Li2 Mg1 Si1 (space group F-43m) was studied in mTASK, where its computed band gap equals 1.18 eV.
Within GLLB-SC, Hg1 S1 Se3 Zn3 (space group Cm) is found to have a computed band gap of 1.34 eV.
Within DD-RSH-CAM+SOC, I1 N3 O3 Ru1 (space group P63mc) is found to have a computed band gap of 3.29 eV.
Within HSE06, C1 Mn1 O3 (space group P2/c) (parallel spin alignment) is found to have a computed band gap of 4.60 eV.